{"formula": "CaY2Te3", "sg": "P-3m1", "xc": "PBEsol", "D(E) averaged from about 0.2 eV below to about 0.2 eV above E_F [states/eV per atom]": 0.386, "G_VRH [GPa]": 24.14, "aggregate Young's modulus Y (VRH) [GPa]": 63.35, "C11 [GPa]": 86.90, "C12 [GPa]": 35.88, "C13 [GPa]": 45.62}
{"formula": "MgSnP(10-11)", "sg": "R-3m", "case": "d_slab = 7.6 Å", "xc": "HSE06", "D(E) averaged from about 0.2 eV below to about 0.2 eV above E_F [states/eV per atom]": 0.331}
{"formula": "NaTiS2", "case": "(11-20) film, about 10 Å thick, with K for the outermost Na", "xc": "PBEsol", "D(E) averaged from about 0.2 eV below to about 0.2 eV above E_F [states/eV per atom]": 0.403}
{"formula": "CaIn2(11-20)", "sg": "P63/mmc", "case": "d_slab = 4.9 Å", "xc": "vdW-DF", "D(E) averaged from about 0.2 eV below to about 0.2 eV above E_F [states/eV per atom]": 0.772}